First-principles data

An O atom (of a hydroxyl; neighbours Ga at 1.89 Å (which has 4 O), Ga at 1.99 Å (5 O); H at 0.980 Å; 0.98 Å from the defect) at interstitial H (charge -1; as a hydroxyl; nearest metals Ga at 2.4 Å, Ga at 2.4 Å, In at 2.8 Å, Ga at 2.9 Å and Ga at 3.0 Å) in amorphous indium gallium zinc oxide with an atomic ratio of In:Ga:Zn = 1:2:1 was studied in r2SCAN ΔSCF (remark: a learned potential made the glass; it may ionize in a larger cell; metals trap two of the electrons, and in HSE06 such forms are almost never as stable as charge +1; includes a lasting rearrangement of the glass; without the cell's charged background, about 0.2 eV higher per unit of positive charge), where its oxygen 1s core-level binding energy minus its mean value in the film without defects equals 2.12 eV.
Within binary-encounter-Bethe (BEB) theory on G0W0 levels//ωB97X-D3(BJ), gaseous GeCl2(CO) (name: carbonyldichlorogermanium) (remark: not checked against measurements) is found to have a total electron impact ionisation cross-section at 12 eV of 0.428 Å², a total electron impact ionisation cross-section at 15 eV of 2.25 Å², a total electron impact ionisation cross-section at 20 eV of 5.37 Å², a total electron impact ionisation cross-section at 30 eV of 9.70 Å², a total electron impact ionisation cross-section at 50 eV of 12.9 Å² and a total electron impact ionisation cross-section at 70 eV of 13.4 Å².
One impact of a neutral 35 eV Ar atom on pristine amorphous Al2O3 surface (incident along the normal, aimed at a point 0.1 Å from the middle of the widest gap between the top atoms, on a line that passes 0.60 Å from O 1.6 Å below the top and 1.78 Å from Al 1.7 Å below the top, slab at 0 K, depths below the host's highest atom, negative above it) was studied in r2SCAN molecular dynamics (remark: one trajectory, not a mean; a learned potential made the glass), where its rise in potential energy 32.8 fs into the simulation equals 14.67 eV, its rise in potential energy 45.5 fs into the simulation equals 19.12 eV, its rise in potential energy 101.2 fs into the simulation equals 21.43 eV, its rise in potential energy 148.7 fs into the simulation equals 18.12 eV, its rise in potential energy 202.8 fs into the simulation equals 14.65 eV and its rise in potential energy 237.3 fs into the simulation equals 14.62 eV.
The V_O-Ga_Hf complex in HfZrO4 (HZO) (No. 7) (polar orthorhombic phase, Hf and Zr in alternate (001) planes, charge 0, spin 1/2, on the O site with 2 Hf and 1 Zr at a mean 2.11 Å, about C1 symmetry, nucleus: O with 1 Ga at 1.99 Å and 2 Zr at 2.01 to 2.13 Å, 1.99 Å from the atom with the most spin) was studied in PBEsol on HSE06 geometries (remark: this charge is never the stable one), where its isotropic ¹⁷O HFCC equals -25.7 MHz, its ¹⁷O anisotropic hfi parameter (A∥ − a)/2 equals -6.14 MHz, its ¹⁷O quadrupole coupling constant equals -2.49 MHz and its N↑ − N↓ in the atom's Voronoi cell equals 0.045 electrons.
An O atom (bonded to 2 In and 2 Zn; 3.04 Å from the defect) at an O vacancy (charge +2; the missing O was bonded to 2 In and 1 Zn; nearest metals Zn at 2.1 Å, In at 2.5 Å, In at 2.5 Å, Zn at 2.6 Å and In at 3.4 Å) in amorphous In-Zn oxide (In:Zn = 5:1) was studied in LAK on r2SCAN geometries (remark: such values missed their lab check; a learned potential made the glass), where its ¹⁷O C_Q equals -2.91 MHz.
The reaction SiH3* → SiH2* + H* (further dissociation; following SiH3(NiPr2) → SiH3* + NiPr2*; the grafted Si is bonded to one O of the surface) on clean m-HfO2(-111) (1.31 nm² cell) was studied in r2SCAN+rVV10 (remark: charges from the smooth valence density), where its transition-state Bader charge of the reacting hafnium atom equals 2.52 e, its transition-state Bader charge of the reacting oxygen atom equals -1.52 e, its transition-state Bader charge of the reacting silicon atom equals 2.87 e and its transition-state Bader charge of the reacting hydrogen atom equals -0.55 e.
A Ga atom (bonded to 4 O; 2.94 Å from the defect) at an O vacancy (charge +2; the missing O was bonded to 1 Ga and 2 Zn; nearest metals Zn at 2.1 Å, Zn at 2.3 Å, Ga at 2.9 Å, Zn at 3.1 Å and Zn at 3.2 Å) in amorphous indium gallium zinc oxide with an atomic ratio of In:Ga:Zn = 1:1:4 was studied in LAK on r2SCAN geometries (remark: such values missed their lab check; a learned potential made the glass), where its ⁷¹Ga quadrupolar coupling constant C_Q equals 28.1 MHz.
Within RPBE on rescaled rev-vdW-DF2 geometries, subsurface fluorine occupying an interstitial position in Si-terminated tetragonal MoSi2(112) (the most weakly bound atom of an adsorbed layer of 9.7 F atoms/nm² (8 per cell), with the others left on the surface, most stable site 2.15 to 4.3 Å deep) (remark: the same calculation in rev-vdW-DF2 missed its lab check on pure metals; a whole plane shifted sideways, so it may depend on the slab's size) is found to have an energy relative to the F adatom of 6.21 eV.
Within r2SCAN ΔSCF on r2SCAN+rVV10 geometries, a V atom (in Cl2HOV; bonded to O and 2 Cl, and to O of the surface) of the adsorbed product of the step O-VCl3* + H2O → O-VCl2(OH)* + HCl (earlier: VCl4 binds at O-H and loses Cl as HCl) on α-cristobalite SiO2(101) surface with 4.9 single silanol groups per nm² (coverage 0.61 per nm²) (remark: not checked against measurements; the product may have lower forms; less sure, as electrons probably drifted into a level that the hole pulls down; about the mean of a spin-split line; less sure for a transition metal in a compound) is found to have a V 2p3/2 core-level shift relative to V bonded to O and 3 Cl in gas-phase VOCl3 of -1.92 eV and a final-state relaxation contribution to the V 2p3/2 core-level binding-energy shift vs. gaseous VOCl3 (V bonded to O and 3 Cl) of -0.66 eV.
Within r2SCAN ΔSCF on r2SCAN+rVV10 geometries, a surface O atom (bonded to 2 Ti, and to Al of the adsorbate; level with the adsorbate-free surface's top heavy atom; one of 2 alike) beside the adsorbed product of the step AlMe3 → AlMe2* + Me* on bare rutile TiO2(110) (coverage 0.87 per nm²) (remark: its lab check passed, but had no case like this; the product may have lower forms) is found to have an O 1s core ionization energy (relative to the vacuum level of the surface with no adsorbate, calibrated using one experimental peak) of 535.85 eV, an oxygen 1s core-electron binding energy shift (ΔCEBE) from the same level in the substrate of -0.21 eV, an initial-state part of BE(O 1s) − BE(substrate O 1s) of -0.56 eV and a final-state (screening) contribution to the O 1s binding energy shift from the substrate line of 0.35 eV.
Within r2SCAN+rVV10, aniline adsorbed on GaN(10-10), with one NH2 on each top Ga and one H on each top N (coverage 1.01 per nm², intact) is found to have a substrate deformation energy E_def,sub of 0.09 eV, a molecular deformation energy on adsorption of 0.01 eV, an interaction energy of the deformed adsorbate and surface of -0.82 eV and an E_ads,nl (nonlocal dispersion part of the adsorption energy) of -0.33 eV.
Within HSE, a N_O center in rutile germanium dioxide (net spin 1 μB at charge 0 and 0 μB at charge -1) is found to have a (-/0) charge transition level above the VBM of 2.23 eV and a (-/0) charge transition level below the CBM of 1.54 eV.